Calculated properties

At the r2SCAN+rVV10 level, trifluoroacetylacetone (enol) adsorbed on bare TiN(100) (associative (non-dissociative) adsorption at 0.86 nm⁻²) (remark: at best metastable, as a reacted form is lower in r2SCAN+rVV10) shows a deformation energy of the surface of 0.97 eV, a deformation energy of the adsorbate of 2.55 eV, an interaction energy of the deformed adsorbate and surface of -6.42 eV and a nonlocal dispersion term of the adsorption energy of -0.65 eV.
According to PBEsol ΔSCF on r2SCAN+rVV10 geometries, a surface O atom (bonded to Ru, and to Si of the adsorbate; 0.8 Å above the adsorbate-free surface's top heavy atom) beside reacted SiH2I2 (split into HISi (on O and Ru), H (on Ru) and I (on Ru)) on Ru(0001), with a quarter layer of O in hcp hollows (2×2) (coverage 0.99 per nm²) (remark: its lab check passed, but had no case like this; other products may be lower) has a core-level O 1s binding energy (from the Fermi level, calibrated to one measured line) of 529.45 eV.
According to r2SCAN, Si on Ge's site in diamond-cubic Ge (Fd-3m) (at the measured lattice, charge 0, Td symmetry, atom: the defect's Si, with 4 Ge as neighbours) has a single-atom (Einstein) wavenumber (stiffest axis, with all other atoms held) of 349 cm-1, a single-atom (Einstein) wavenumber (middle axis, with all other atoms held) of 349 cm-1 and a single-atom (Einstein) wavenumber (softest axis, with all other atoms held) of 348 cm-1.
At the PBEsol level, the close-packed B-type step (triangular microfacet) on the (111) surface of cubic Rh (Fm-3m, cubic) (unreconstructed, monatomic step, from vicinal (775), terrace width 14.6 Å) shows a lowering of the step energy by relaxation (per period) of 86 meV, a number of missing neighbours per period (within 3.20 Å, beyond the terraces') of 2, a step period of 2.67 Å and a step height of 2.18 Å.
According to vdW-DF2, Si2Cl6 on clean Ir(111) (associative (non-dissociative) adsorption at 0.98 nm⁻²) (remark: the same calculation in r2SCAN+rVV10 missed its lab check; at best metastable, as a reacted form is lower in r2SCAN+rVV10) has an adsorption energy (negative if bound) of -0.52 eV.
At the r2SCAN-D4//ωB97X-D3(BJ) level, gaseous Zr(OtBu) (name: (tert-butoxo)zirconium) shows an electronic energy of the quartet relative to the doublet of 0.08 eV.
According to ωB97X-D3(BJ), gaseous MoOCl(NH2) (name: amidochlorooxomolybdenum) (remark: a ground state's spin is unsure) has a Mo-O distance of 1.652 Å, a Mo-Cl distance of 2.292 Å, a Mo-N distance of 1.948 Å, a Cl-Mo-N angle of 116 degrees, a Cl-Mo-O angle of 120 degrees and a N-Mo-O angle of 123 degrees.
According to transition-state theory on r2SCAN+rVV10, the reaction Mo(CO)6 → Mo(CO)5* + CO* at a full inhibitor layer of methanesulfonic acid (bound by MeSO3H → CH3SO3* + ½ H2; 5.9 per nm²) on clean Mo(110) surface (supercell area 1.54 nm², p_gas = 10 Pa) (remark: not checked against measurements; from a constrained structure, not a true saddle; the inhibitors move aside, over an unknown barrier; with estimated vibrations) has a log10 of the prefactor of the reaction from the adsorbed state in s⁻¹ (250 °C) of 9.0 and a log10 of the rate constant of the reaction from the adsorbed state in s⁻¹ (250 °C) of -50.1.
At the r2SCAN+rVV10 level, a vacuum-separated HfO2 (101) slab containing 8 cation planes and constructed from the non-centrosymmetric orthorhombic structure (space group Pca2_1) (c-axis polarization, per 36 Å² cell: 2 extra F⁻ on the positive side, 2 F in place of O on the negative side) (remark: not checked against measurements; it may have no barrier to the lower form; only metastable) shows a change from the bulk in the spacing between cation layers 1 and 2 (counted from the polarization's positive face) of -15.3 %, a change from the bulk in the spacing between cation layers 2 and 3 (counted from the polarization's positive face) of 6.4 %, a change from the bulk in the spacing between cation layers 3 and 4 (counted from the polarization's positive face) of -7.4 %, a change from the bulk in the spacing between cation layers 4 and 5 (counted from the polarization's positive face) of 3.1 %, a change from the bulk in the spacing between cation layers 5 and 6 (counted from the polarization's positive face) of -2.9 % and a change from the bulk in the spacing between cation layers 6 and 7 (counted from the polarization's positive face) of 1.8 %.
According to PW6B95-D3(BJ)//ωB97X-D3(BJ), the gas-phase proton-transfer reaction In(CH3)3 + N2H4 → In(NH2NH)(CH3)2 + CH4 (remark: the same calculation in ωB97M-V missed its lab check on activation energies) has an activation enthalpy at 298 K (from separated reactants, singlet path) of 70.5 kJ/mol.
According to rev-vdW-DF2, H2(ads) on (Al,Ni)-terminated NiAl(110) with preadsorbed Al (12.8 nm⁻²) (supercell area of 0.94 nm²) (remark: this method missed its lab check on clean surfaces) has an adsorption energy (negative if bound) of -0.05 eV and a change in adsorption energy from the clean surface (positive if weaker) of -0.01 eV.
According to transition-state theory on HSE06-D3(BJ)//r2SCAN+rVV10 with a CCSD(T) cluster correction, the etch step (*O)SiF3 + CF4(g) → *OCF3 + SiF4(g) (CF4 breaking the last Si-O back bond; once the site has reacted with 2 HF) on α-cristobalite SiO2(101) with 4.9 F per nm² (1.63 nm² cell) (remark: r2SCAN+rVV10 missed its lab check on barriers) has a log10 of the rate of crossing the barrier in s⁻¹ (from the gas at 1 Torr, per free site, 25 °C) of -63.7, a log10 of the rate of crossing the barrier in s⁻¹ (from the gas at 1 Torr, per free site, 250 °C) of -35.9, a log10 of the rate of crossing the barrier in s⁻¹ (from the gas at 1 Torr, per free site, 600 °C) of -20.9 and a log10 of the rate constant of crossing the barrier in s⁻¹ (from the adsorbed state, 25 °C) of -54.2.
According to PBE0-D3(BJ), the gas-phase reaction CH2Br2 → CHBr2 + H has a C-H distance to the leaving ligand in the reactant of 1.083 Å, a total Wiberg-Mayer bond order to the leaving ligand of 0.92, a relaxed force constant of the bond that breaks of 556 N/m, a Bader charge on the leaving ligand in the reactant of 0.09 e and an electronic dissociation energy to unrelaxed fragments of 440 kJ/mol.
According to ωB97M-V//ωB97X-D3(BJ), the gas-phase dissociation GaMe2(NEtMe)⁺ → GaMe(NEtMe) + CH3⁺ (remark: not checked against measurements) has a dissociation energy at 0 K of 5.71 eV.
At the PBEsol level, atomic site-swapping disorder in cubic Al2Ca (Fd-3m, cubic) (degree of long-range order η = 0.01, 1 for perfect order, 0 for a random alloy) (remark: the lattice partly rebuilt itself on relaxing; a cell changed shape, which a film might not allow) shows a typical distance from Ca to the nearest Ca of 3.50 Å, a typical distance from Ca to the nearest Al of 3.06 Å and a typical distance from Al to the nearest Al of 2.66 Å.
According to r2SCAN ΔSCF, a Hf atom (bonded to 8 O at 2.14 to 2.28 Å; 3.1 Å into the monoclinic HfO2(010) from the electrode's outer plane) in a stack of TiN(001)/m-HfO2(010)/TiN(001) stack with 3.7 extra O atoms per nm² (remark: atoms' shifts narrowly missed their lab check; one small model of the interface; a final state screened by an electron from the metal, up to 1 eV under the poorly screened one; the oxide's binding energies are probably too high) has a difference of the Hf 4f binding energy from that of gaseous HfF4 (the solid's counted from the Fermi level, and the gas's from the vacuum level) of -8.10 eV.
According to PBEsol, polar orthorhombic (Pca21) Hf0.5Zr0.5O2 with Gd on 6.25% of the cation sites, Sc on 6.25% of the cation sites and compensating vacancies on 3.12% of the O sites (stress-free, one quasi-random Hf14Zr14Gd2Sc2O62 cell, single domain, axis 1 the long one and 3 along the polarization as counted from fluorite) (remark: not checked against measurements; the polar phase is strongly distorted; functionals disagree widely) has a piezoelectric constant d33 of 0.0 pm/V and a piezoelectric constant d33,f of a clamped film (along c) of 0.45 pm/V.
According to ωB97M-V//PBE0-D3(BJ), the gas-phase reaction RhI3 + NH3 → RhI2(NH2) + HI (remark: not checked against measurements; a ground state's spin is unsure) has a reaction enthalpy at 298 K of 86.3 kJ/mol, a Gibbs energy of reaction at 298 K and 1 bar of 85 kJ/mol, a Gibbs energy of reaction at 500 K and 1 bar of 83 kJ/mol and a Gibbs energy of reaction at 700 K and 1 bar of 80 kJ/mol.
At the LDA level, Al-doped rutile TiO2 with 2 Al replacing Ti and 1 O vacancy per 16 formula units (min-energy config. found, (101) film, +2% biaxial strain, SG P1, ideal rutile axes, monodomain, 0 K, const. strain) (remark: the same calculation in r2SCAN+rVV10 missed its lab check; the rutile cell can't hold a distortion that may lower it; for one orientation of the dopants; seems to include a switch that may be irreversible; the cell is polar, so this may be a frozen ferroelectric's response; undoped rutile TiO2 comes out much too soft) shows a permittivity between fields of ±1 MV/cm (normal to the film) of 205, a polarization induced by 1 MV/cm (normal to the film, in the stiffer sense) of 10.09 μC/cm² and an energy density stored at 1 MV/cm (normal to the film, in the stiffer sense) of 4.44 J/cm³.
At the RPBE//rev-vdW-DF2 level, the reaction MoCl4* + SiI3* → MoCl3* + SiClI3* on the Si-terminated tetragonal MoSi2(112) surface (remark: this method puts whole depositions too far uphill; an adsorbate has partly split) shows a reaction energy (each species adsorbed separately) of -1.72 eV.
According to ωB97M-V//ωB97X-D3(BJ), gaseous MnF3⁻ (anion of: manganese trifluoride) has a ground-state spin multiplicity of 6.
According to HSE06 (relaxed in HSE06), (O2)_i in a-InZnO (In:Zn = 1:3) (remark: a learned potential made the glass; not checked against measurements, and a related check on crystals missed) has a standard deviation over sites beside voids of the effective correlation energy U of 0.37 eV.
According to HSE06 on r2SCAN geometries, an O atom (bonded to 1 In, 2 Ga and 1 Zn; 2.79 Å from the defect) at an O vacancy holding one H (charge +1; as H on metal; the missing O was bonded to 1 In, 1 Ga and 2 Zn; nearest metals Zn at 1.8 Å, Zn at 2.1 Å, In at 2.5 Å, Ga at 2.9 Å and Zn at 3.4 Å) in amorphous 4:2:3 indium-gallium-zinc oxide (remark: such values missed their lab check; a learned potential made the glass) has a quadrupole coupling C_Q of ¹⁷O of 2.38 MHz.
According to optB86b-vdW, a 5-layer stack of InSe in AbbA CaaC AbbA CaaC AbbA stacking (sites lettered from the bottom, anions in capitals) (remark: not checked against measurements) has a valence band maximum relative to the vacuum above of -5.562 eV and a conduction band minimum relative to the vacuum above of -4.964 eV.